Calculated properties

Q: What does DFT (PBEsol) give for CoCu [P-3m1, trigonal]?
A: The volume is 10.8 Å³ per atom.

Task: estimate the PET-OMat-S (machine-learned potential) result for InLi2Y2 [P4/mbm, tetragonal].
Answer: elastic constant C11 43.24 GPa, elastic constant C12 50.61 GPa, elastic constant C13 26.43 GPa, elastic constant C33 57.93 GPa and elastic constant C44 20.05 GPa